Within ωB97M-V//ωB97X-D3(BJ), the gas-phase dissociative electron attachment e⁻ + GeMe(OMe)2 → GeMe(OMe)⁻ + OCH3 (remark: not checked against measurements) is found to have a 0 K thermochemical limit for the reaction of 1.71 eV.
the gas-phase dissociative ionization e⁻ + FeBr(CO)2 → FeBr(CO)⁺ + CO + 2 e⁻ was studied in r2SCAN-D4//ωB97X-D3(BJ) (remark: not checked against measurements; a ground state's spin is unsure), where its 0 K thermochemical limit for the reaction equals 9.59 eV.
the appearance of H⁺ from gaseous SiHBrI2 under electron impact (co-products: SiBrI2 + 2 e⁻) was studied in CCSD(T)//ωB97X-D3(BJ) (remark: not checked against measurements), where its 0 K thermochemical limit for the reaction equals 17.21 eV.
Within B2GP-PLYP-D3(BJ)//ωB97X-D3(BJ), the gas-phase ion-pair formation e⁻ + RuF2 → RuF⁺ + F⁻ + e⁻ (remark: not checked against measurements) is found to have a 0 K thermochemical limit for the reaction of 10.04 eV.
Within r2SCAN-D4//ωB97X-D3(BJ), dissociative electron attachment to gas-phase MoS producing Mo⁻ and S (remark: not checked against measurements) is found to have a 0 K thermochemical limit for the reaction of 3.50 eV.
Within CCSD(T)//ωB97X-D3(BJ), the gas-phase reaction e + PO(OH) → OH⁺ + PO + 2e (remark: not checked against measurements) is found to have a 0 K thermochemical limit for the reaction of 17.64 eV.
the gas-phase ion-pair formation e⁻ + AlBr3(NCMe) → AlBr2(NCMe)⁺ + Br⁻ + e⁻ (NCMe: acetonitrile) was studied in ωB97M-V//ωB97X-D3(BJ) (remark: not checked against measurements), where its 0 K thermochemical limit for the reaction equals 6.86 eV.
the gas-phase dissociative electron attachment e⁻ + GeCl3(OPh) → GeCl2(OPh)⁻ + Cl was studied in B2GP-PLYP-D3(BJ)//ωB97X-D3(BJ) (remark: not checked against measurements), where its 0 K thermochemical limit for the reaction equals 0.09 eV.
the gas-phase ion-pair formation e⁻ + MoO2Cl2(SMe2) → MoOCl2(SMe2)⁺ + O⁻ + e⁻ was studied in ωB97M-V//ωB97X-D3(BJ) (remark: not checked against measurements), where its 0 K thermochemical limit for the reaction equals 11.08 eV.
the gas-phase dissociative electron attachment e⁻ + InH2(NHMe) → InH2 + NHMe⁻ was studied in r2SCAN-D4//ωB97X-D3(BJ) (remark: not checked against measurements), where its 0 K thermochemical limit for the reaction equals 2.47 eV.
Within ωB97M-V//ωB97X-D3(BJ), dissociative ionization of gaseous Ni(CO)3 to Ni(CO)2⁺ + CO + 2e⁻ by electron impact (remark: not checked against measurements; unsure, as CCSD(T) disagrees; the double hybrid and the other functionals disagree) is found to have a 0 K thermochemical limit for the reaction of 8.50 eV.
the gas-phase dissociative ionization e⁻ + iPrCpH → C8H11 (SMILES C[C](C)C1=CC=CC1) + H⁺ + 2 e⁻ (parent molecule: 1-isopropylcyclopentadiene) was studied in CCSD(T)//ωB97X-D3(BJ), where its 0 K thermochemical limit for the reaction equals 16.91 eV.